Calculated properties

* C on Si's site near the interface of nitrided SiO2 on the polar faces of 4H-SiC, 1.1 Å into the 4H-SiC from interface 2, the C face, (000-1), of 4H-SiC against nitrided SiO2, at a site bonded to 2 C + 2 N, Fermi level at the VBM of 4H-SiC, against graphite and Si: HSE (remark: one site in one model; includes a wider rearrangement of the stack; not checked against measurements) formation energy (charge 0) 5.14 eV
* Mg_3 on H-terminated Si(100)-(2×1), one H per dimer atom, unreacted with the surface: GGA-PBEsol (remark: the same calculation in r2SCAN+rVV10 missed its lab check) energy of the heaped or upright form less the flat-lying form 0.22 eV
* amorphous In-Ga-Zn oxide (In:Ga:Zn = 2:1:3), In atom (bonded to 5 O; to 4 O without the defect; 2.11 Å from the defect) at an O vacancy (charge +2; the missing O was bonded to 3 In and 1 Zn; nearest metals In at 2.1 Å, In at 2.4 Å, In at 2.7 Å, Zn at 2.8 Å and Zn at 3.4 Å): r²SCAN (remark: such values missed their lab check, which had only other elements; a learned potential made the glass; includes a lasting rearrangement of the glass) quadrupole coupling C_Q of ¹¹⁵In -318 MHz, field-gradient asymmetry η 0.50
* H-terminated Ge(001)-(2×1) except at the reaction site, reaction PH2* + H* → PH* + H2(g) (elimination from an adsorbed fragment; the group's H leaves with the other site's H) at neighbouring atoms of two dimers in one row (Ge-PH2 and Ge-H), 2.56 nm² cell: HSE06-D3(BJ)//r²SCAN+rVV10 (remark: not checked against measurements; a spin crossing wasn't calculated; its electronic state is in doubt; the path's product lies well above the lowest) reverse barrier (from the adsorbed products) 0.05 eV
* monoclinic BiSbTe3 [P2/m], tin on the antimony site, an ordered alloy, with the pure elements as reservoirs: rev-vdW-DF2 with HSE06 band edges (remark: an unsure finite-size correction; not checked against measurements) formation energy with Fermi level in mid gap -0.37 eV, most stable charge with Fermi level in mid gap -1 e
* AlH3(N(CH3)3) adsorbed on Al/Co-terminated CoAl(110) precovered with 6.6 CO per nm², 0.91 nm² cell: rev-vdW-DF2 (remark: this method missed its lab check on clean surfaces) adsorption energy (negative if bound) -2.97 eV
* outward diffusion of B at the Si/Ti-terminated C54-TiSi2(131) surface, axes a < b < c, 1.4 B atoms/nm², from its most stable site 2.15 to 4.3 Å deep to that up to 2.15 Å deep: rev-vdW-DF2 (remark: not checked against measurements; the saddle leads to a state with a displaced host atom) overall barrier (without zero-point energy) 0.62 eV, zero-point correction to the barrier -0.04 eV, rate prefactor (300 °C) 9.2e+12 s⁻¹
* hexagonal vanadium nitride (VN) [P-6m2], cadmium diffusion via vacancies, on N's site, paired with a vacancy of N, rich limits set by the pure elements or spontaneous vacancies, ignoring other compounds: PBEsol on r²SCAN geometries (remark: the same calculation in r2SCAN missed its lab check; a structure wasn't relaxed in its final electronic state; an upper bound; diffusion in real samples may be far faster) activation energy of diffusion with equilibrium vacancies (V-rich) 3.45 eV, activation energy of diffusion with equilibrium vacancies (N-rich) 6.20 eV
* intermediate on the gas-phase potential energy surface for Pt(CH3)2(CO)2 + Si2H6 → Pt(SiH3)(CH3)(CO)2 + SiH3CH3, singlet, whose only reacting bonds are the old Pt-C and the new Pt-Si: ωB97X-D3(BJ) Pt-C distance (bond that the reaction breaks) 2.16 Å, Pt-C Mayer bond order (bond that the reaction breaks) 0.74, Si-Si distance (bond that the reaction breaks) 2.98 Å, Si-Si Mayer bond order (bond that the reaction breaks) 0.21, Pt-Si distance (bond that the reaction forms) 2.36 Å, Pt-Si Mayer bond order (bond that the reaction forms) 0.74
* triclinic Ge4SeS3 [P-1], platinum in an interstitial position, an ordered alloy: HSE (remark: a lower state may be missing; spin-orbit coupling matters here, and is left out; less sure for a partly filled d or f shell; this method missed its lab check) transition level above valence band (+2/0) 0.44 eV, transition level below conduction band (+2/0) 1.20 eV
* the aqueous equilibrium [CrO2(OH)2] + C2H5NO2 ⇌ [CrO3(C2H5NO2)] + H2O, ligand, in any protonation state: glycinate: LC-ωPBE-D3(BJ)/SMD//B3LYP-D4 with no outer waters (remark: not checked against measurements, and ωB97M-V/SMD's mean absolute error on binding constants is 9.3 log units) log10 of the equilibrium constant at 25 °C 3.0
* orthorhombic nickel monosilicide (NiSi) [Pnma], solute Rh atoms, rich limits set by the pure elements or spontaneous vacancies, ignoring other compounds: r²SCAN (remark: not checked against measurements) equilibrium activation energy of diffusion as an interstitial, from its most stable site (Ni-rich) 3.58 eV, equilibrium activation energy of diffusion as an interstitial, from its most stable site (Si-rich) 4.53 eV